First-principles data

Ga₅N₃Se₃ [Pmm2, No. 25] by hybrid DFT (HSE06) => calculated band gap 0.00 eV
(112̄0) As₃Ga₄InSb₂ surface [R3m, No. 160], film thickness 6.3 Å by hybrid DFT (HSE06) => electron affinity 4.45 eV
ScRh2Si [I4/mmm], neutral Rh-on-Si antisite, 32-atom cell by hybrid DFT (HSE06) => density of states within about 0.4 eV of the Fermi level 0.211 states/eV per atom
GeRb₂Zn [Cmcm, No. 63], neutral Li in an interstitial position (Liᵢ), 32-atom supercell by DFT (r2SCAN) => largest shift of a host atom 0.894 Å
Ag₄Ge₂La₃Sn₂ [C2/m, No. 12] by rev-vdW-DF2 => density of states within about 0.4 eV of the Fermi level 0.292 states/eV per atom
SSb₄Te₅, atomically thin sheet by TASK (remark: doubtful) => ionization energy 4.81 eV
CoMoO₆Te, neutral vacant Co site (VCo) in a sheet, 36-atom supercell by hybrid DFT (HSE06) (remark: not the ground state; doubtful) => calculated widest gap near the Fermi level 1.444 eV
HfO₆Pb₂Zr [R3̄, No. 148] by DFT (r2SCAN) => mean electron mass 0.39 m_e
AlCY [Cmcm, No. 63], Zn replacing Al (ZnAl), on 1 of 12 sublattice sites by r²SCAN+SOC (remark: doubtful: it includes the strain energy of another functional's geometry) => substitution energy 0.66 eV
As₂CuGa₃Te₂ [P4̄m2, No. 115] by hybrid DFT (HSE06) => volume 25.0 Å³/atom
alpha-Cl₃NY₂, neutral vacant Cl site (VCl) (3-fold site), 24-atom supercell by SCAN+rVV10 => net spin moment of the cell 1.004 μB, largest spin moment on one atom 0.170 μB
(110) Ga₂LaSc surface [Fm3̄m, No. 225], film thickness 7.5 Å by HISS (remark: doubtful: it includes the strain energy of another functional's geometry) => surface energy 1.07 J/m2